Crystal & Case & Method & Remark & Result \\
\hline
amorphous In-Ga-Zn oxide (In:Ga:Zn = 10:1:1) & O atom (neighbours Ga at 1.85 Å (which has 4 O), In at 2.05 Å (4 O), In at 2.46 Å (6 O); 3.06 Å from the defect) at an O vacancy (charge +1; the missing O was bonded to 3 In; nearest metals In at 2.2 Å, In at 2.3 Å, In at 2.8 Å, Zn at 3.6 Å and In at 3.7 Å) & DFT-r2SCAN & a learned potential made the glass; it may ionize in a larger cell; this form is never the stable one in HSE06 & integrated s spin density within the atom's PAW sphere 0.005 electrons; p-projected spin density integrated over the atomic PAW sphere 0.050 electrons \\
amorphous InGaZnO4 of low density (4.75 g/cm³) & H atom (neighbours In at 1.76 Å (which has 4 O), Zn at 1.93 Å (3 O); nearest O at 2.67 and 2.92 Å) at an O vacancy holding one H (charge 0; as H on metal; the missing O was bonded to 1 In, 1 Ga and 1 Zn; nearest metals In at 2.1 Å, Zn at 2.1 Å, Ga at 3.0 Å, Ga at 3.5 Å and Zn at 3.7 Å) & DFT-r2SCAN & a learned potential made the glass; this form is never the stable one in HSE06 & integrated s spin density within the atom's PAW sphere 0.001 electrons \\
amorphous Ga-Zn oxide (Ga:Zn = 1:2) & Zn atom (neighbours O at 2.00, 2.13 and 2.14 Å; H at 1.65 Å; nearest metal Zn at 2.81 Å; 1.65 Å from the defect) at an O vacancy holding one H (charge 0; as H on metal; the missing O was bonded to 1 Ga and 2 Zn; nearest metals Zn at 1.7 Å, Ga at 1.9 Å, Zn at 2.3 Å, Zn at 3.2 Å and Zn at 3.4 Å) & LAK on r²SCAN geometries & a learned potential made the glass; it may ionize in a larger cell; this form is never the stable one in HSE06 & integrated s spin density within the atom's PAW sphere -0.002 electrons; p-projected spin density integrated over the atomic PAW sphere 0.013 electrons; d spin density integrated over the atom's PAW sphere 0.023 electrons \\
amorphous Ga-Zn oxide (Ga:Zn = 1:5) & O atom (neighbours Ga at 1.81 Å (which has 4 O), Ga at 1.86 Å (3 O), Zn at 1.98 Å (4 O); 3.56 Å from the defect) at an O vacancy holding one H (charge 0; as H on metal; the missing O was bonded to 1 Ga and 3 Zn; nearest metals Zn at 1.6 Å, Ga at 1.9 Å, Zn at 2.3 Å, Zn at 2.3 Å and Ga at 3.2 Å) & DFT-r2SCAN & a learned potential made the glass; it may ionize in a larger cell; this form is never the stable one in HSE06 & integrated s spin density within the atom's PAW sphere 0.007 electrons; p-projected spin density integrated over the atomic PAW sphere 0.046 electrons \\
a-InGaZnO (In:Ga:Zn = 1:4:1) & In atom (neighbours O at 2.07, 2.09, 2.16, 2.20 and 2.38 Å; nearest metal Ga at 3.03 Å; 4.32 Å from the defect) at an O vacancy holding one H (charge 0; as H on metal; the missing O was bonded to 1 In and 2 Ga; nearest metals Ga at 1.7 Å, Ga at 2.1 Å, In at 3.0 Å, Ga at 3.2 Å and Ga at 3.3 Å) & HSE06 on r²SCAN geometries & a learned potential made the glass; it may ionize in a larger cell; this form is never the stable one in HSE06 & integrated s spin density within the atom's PAW sphere 0.003 electrons; p-projected spin density integrated over the atomic PAW sphere -0.001 electrons; d spin density integrated over the atom's PAW sphere 0.001 electrons \\
amorphous In-Ga-O with In:Ga = 1:2 & H atom (neighbours Ga at 1.70 Å (which has 5 O), Ga at 1.76 Å (4 O); nearest O at 2.37 and 2.40 Å) at an O vacancy holding one H (charge 0; as H on metal; the missing O was bonded to 4 Ga; nearest metals Ga at 1.7 Å, Ga at 2.0 Å, Ga at 2.1 Å, Ga at 2.1 Å and Ga at 3.3 Å) & DFT-r2SCAN & a learned potential made the glass; this form is never the stable one in HSE06 & integrated s spin density within the atom's PAW sphere 0.003 electrons \\
amorphous In-Ga-Zn oxide (In:Ga:Zn = 1:1:2) & In atom (neighbours O at 2.10, 2.11, 2.12, 2.14 and 2.36 Å; nearest metal Ga at 3.22 Å; 4.22 Å from the defect) at an O vacancy with one H 3.6 Å away (charge 0; as H on metal; the missing O was bonded to 1 In, 1 Ga and 2 Zn; the metals nearest to the vacant site are In at 2.0 Å, In at 2.0 Å, Zn at 2.1 Å, Ga at 2.6 Å and Zn at 3.3 Å) & HSE06 on r²SCAN geometries & a learned potential made the glass; it may ionize in a larger cell; this form is never the stable one in HSE06 & integrated s spin density within the atom's PAW sphere 0.006 electrons; p-projected spin density integrated over the atomic PAW sphere 0.002 electrons; d spin density integrated over the atom's PAW sphere 0.000 electrons \\
a-InGaZnO (In:Ga:Zn = 2:1:3) & In atom (neighbours O at 2.06, 2.07, 2.12, 2.28 and 2.51 Å; nearest metal Ga at 2.90 Å; 4.53 Å from the defect) at an O vacancy with one H 2.9 Å away (charge 0; as H on metal; the missing O was bonded to 3 In; the metals nearest to the vacant site are In at 2.1 Å, In at 2.5 Å, In at 2.6 Å, Ga at 2.7 Å and Ga at 3.1 Å) & HSE06 on r²SCAN geometries & a learned potential made the glass; the structure isn't a minimum in HSE06; it may ionize in a larger cell; this form is never the stable one in HSE06 & integrated s spin density within the atom's PAW sphere 0.002 electrons; p-projected spin density integrated over the atomic PAW sphere 0.000 electrons; d spin density integrated over the atom's PAW sphere 0.000 electrons \\
amorphous-phase Ga₂O₃ & Ga atom (neighbours O at 1.84, 1.88, 1.92 and 1.99 Å; nearest metal Ga at 2.72 Å; 1.82 Å from the defect) at an O vacancy with one H 2.5 Å away (charge 0; as H on metal; the missing O was bonded to 3 Ga; the metals nearest to the vacant site are Ga at 1.8 Å, Ga at 1.8 Å, Ga at 2.5 Å, Ga at 3.1 Å and Ga at 3.4 Å) & LAK on r²SCAN geometries & a learned potential made the glass; this form is never the stable one in HSE06 & integrated s spin density within the atom's PAW sphere 0.017 electrons; p-projected spin density integrated over the atomic PAW sphere 0.023 electrons; d spin density integrated over the atom's PAW sphere 0.011 electrons \\
amorphous In-Ga-Zn oxide (In:Ga:Zn = 2:1:1) & In atom (neighbours O at 2.10, 2.19, 2.20, 2.21 and 2.28 Å; H at 2.01 Å; nearest metal Zn at 3.17 Å; 2.01 Å from the defect) at an O vacancy holding one H (charge 0; as H on metal; the missing O was bonded to 3 In and 1 Zn; nearest metals In at 2.0 Å, In at 2.1 Å, In at 2.4 Å, Zn at 2.5 Å and Zn at 3.5 Å) & LAK on r²SCAN geometries & a learned potential made the glass; it may ionize in a larger cell; this form is never the stable one in HSE06 & integrated s spin density within the atom's PAW sphere 0.023 electrons; p-projected spin density integrated over the atomic PAW sphere 0.021 electrons; d spin density integrated over the atom's PAW sphere 0.007 electrons \\
a-InGaZnO (In:Ga:Zn = 1:1:4) & Zn atom (neighbours O at 1.89, 2.01 and 2.46 Å; nearest metal Zn at 2.87 Å; 1.51 Å from the defect) with the most spin in its sphere at an O vacancy with one H 2.2 Å away (charge 0; as H on metal; the missing O was bonded to 4 Zn; the metals nearest to the vacant site are Zn at 1.5 Å, Zn at 2.3 Å, Zn at 2.9 Å, Zn at 3.1 Å and Zn at 3.2 Å) & HSE06 on r²SCAN geometries & a learned potential made the glass; it may ionize in a larger cell; this form is never the stable one in HSE06 & integrated s spin density within the atom's PAW sphere 0.129 electrons; p-projected spin density integrated over the atomic PAW sphere 0.061 electrons; d spin density integrated over the atom's PAW sphere -0.001 electrons \\
amorphous In-Ga-Zn oxide (In:Ga:Zn = 1:3:6) & Zn atom (neighbours O at 1.89 and 1.90 Å; nearest metal Zn at 2.63 Å; 1.75 Å from the defect) with the most spin in its sphere at an O vacancy with one H 4.0 Å away (charge 0; as H on metal; the missing O was bonded to 1 Ga and 3 Zn; the metals nearest to the vacant site are Zn at 1.6 Å, Zn at 1.7 Å, Zn at 1.8 Å, Zn at 3.5 Å and Zn at 3.5 Å) & DFT-r2SCAN & a learned potential made the glass; this form is never the stable one in HSE06 & integrated s spin density within the atom's PAW sphere 0.099 electrons; p-projected spin density integrated over the atomic PAW sphere 0.071 electrons; d spin density integrated over the atom's PAW sphere 0.004 electrons \\
a-InGaZnO (In:Ga:Zn = 1:2:1) & H atom (neighbours Ga at 1.65 Å (which has 3 O), Zn at 1.76 Å (3 O); nearest O at 2.59 and 2.68 Å) at an O vacancy holding one H (charge 0; as H on metal; the missing O was bonded to 2 Ga and 1 Zn; nearest metals Zn at 1.7 Å, Ga at 1.9 Å, Ga at 1.9 Å, Ga at 3.1 Å and Zn at 3.3 Å) & DFT-r2SCAN & a learned potential made the glass; it may ionize in a larger cell; this form is never the stable one in HSE06 & integrated s spin density within the atom's PAW sphere 0.034 electrons \\
a-InGaZnO (In:Ga:Zn = 3:1:1) & In atom (neighbours O at 2.09, 2.09, 2.12, 2.25, 2.37 and 2.63 Å; nearest metal Zn at 3.10 Å; 4.82 Å from the defect) at an O vacancy with one H 2.2 Å away (charge 0; as H on metal; the missing O was bonded to 2 In and 1 Ga; the metals nearest to the vacant site are In at 1.7 Å, Ga at 1.9 Å, In at 2.9 Å, Zn at 3.2 Å and In at 3.4 Å) & LAK on r²SCAN geometries & a learned potential made the glass; it may ionize in a larger cell; this form is never the stable one in HSE06 & integrated s spin density within the atom's PAW sphere 0.006 electrons; p-projected spin density integrated over the atomic PAW sphere 0.002 electrons; d spin density integrated over the atom's PAW sphere 0.000 electrons \\
amorphous In-Zn-O with In:Zn = 2:1 & H atom (neighbours In at 1.82 Å (which has 4 O), In at 2.01 Å (5 O); nearest O at 2.74 and 2.82 Å) at an O vacancy holding one H (charge 0; as H on metal; the missing O was bonded to 3 In; nearest metals In at 2.1 Å, In at 2.2 Å, In at 2.8 Å, In at 2.9 Å and In at 3.5 Å) & LAK on r²SCAN geometries & a learned potential made the glass; the structure isn't a minimum in HSE06; this form is never the stable one in HSE06 & integrated s spin density within the atom's PAW sphere 0.008 electrons \\
a-InGaZnO (In:Ga:Zn = 2:3:1) & In atom (neighbours O at 2.13, 2.14, 2.17, 2.25 and 2.30 Å; H at 1.94 Å; nearest metal In at 3.16 Å; 1.94 Å from the defect) at an O vacancy holding one H (charge 0; as H on metal; the missing O was bonded to 3 In; nearest metals In at 2.0 Å, In at 2.1 Å, Ga at 2.4 Å, In at 2.6 Å and Ga at 3.1 Å) & LAK on r²SCAN geometries & a learned potential made the glass; it may ionize in a larger cell; this form is never the stable one in HSE06 & integrated s spin density within the atom's PAW sphere 0.009 electrons; p-projected spin density integrated over the atomic PAW sphere 0.010 electrons; d spin density integrated over the atom's PAW sphere 0.003 electrons \\